[DFT (r2SCAN)] AlN, layered hexagonal, buckling suppressed by constraint, cation-site dopants Ga (8.33%) and Lu (8.33%), relaxed lattice parameters and positions (zero stress), one Al40Ga4Lu4N48 SQS, no configurational averaging (remark: not checked against measurements): energy relative to the wurtzite phase = 244.6 meV per formula unit
[r2SCAN+rVV10] rock salt ZnO with Li on 8.33% of the cation sites and Sc on 8.33% of the cation sites, stress-free, one quasi-random Zn40Li4Sc4O48 cell (remark: this method missed its lab check): energy relative to the wurtzite phase = 36.5 meV per formula unit
[DFT (r2SCAN)] AlN, layered hexagonal, buckling suppressed by constraint, cation-site dopants Zn (12.5%) and W (4.17%), relaxed lattice parameters and positions (zero stress), one Al40Zn6W2N48 SQS, no configurational averaging (remark: not checked against measurements): energy relative to the wurtzite phase = 199.7 meV per formula unit
[DFT (LDA)] AlN in the NaCl (B1) structure containing 4.17% strontium and 4.17% silicon on the metal sites, relaxed lattice parameters and positions (zero stress), one Al44Sr2Si2N48 SQS, no configurational averaging (remark: the same calculation in r2SCAN+rVV10 missed its lab check): energy relative to the wurtzite phase = 307.2 meV per formula unit
[r2SCAN+rVV10] rock salt AlN with Be on 8.33% of the cation sites and Ti on 8.33% of the cation sites, stress-free, one quasi-random Al40Be4Ti4N48 cell (remark: this method missed its lab check): energy relative to the wurtzite phase = 250.9 meV per formula unit
[r2SCAN+rVV10] Sr/Hf co-doped zinc-blende AlN (8.33% Sr and 8.33% Hf, as fractions of cation sites), relaxed lattice parameters and positions (zero stress), one Al40Sr4Hf4N48 SQS, no configurational averaging (remark: not checked against measurements): energy relative to the wurtzite phase = 51.5 meV per formula unit
[DFT (r2SCAN)] Mg-doped AlN in the planar-constrained layered hexagonal phase (12.5% cation substitution, compensating vacancies at 4.17% of N sites), relaxed lattice parameters and positions (zero stress), one Al42Mg6N46 SQS, no configurational averaging (remark: not checked against measurements): energy relative to the wurtzite phase = 140.3 meV per formula unit
[DFT (r2SCAN)] GaN, layered hexagonal, buckling suppressed by constraint, cation-site dopants Li (4.17%) and Hf (8.33%), relaxed lattice parameters and positions (zero stress), one Ga42Hf4Li2N48 SQS, no configurational averaging (remark: not checked against measurements): energy relative to the wurtzite phase = 374.5 meV per formula unit
[r2SCAN+rVV10] rock salt Zn0.67Mg0.33O with Se on 2.08% of the anion sites, relaxed lattice parameters and positions (zero stress), one Zn32Mg16O47Se SQS, no configurational averaging (remark: this method missed its lab check): energy relative to the wurtzite phase = 53.9 meV per formula unit